Computed values

| compound | case | theory | shortest bond from adsorbate O to surface Mo [Å] | O-H bond length within the adsorbate [Å] |
|---|---|---|---|---|
| OH on Mo(110) with 10.7 preadsorbed CO per nm² | 1.12 nm² cell | rev-vdW-DF2 | 2.11 | 0.98 |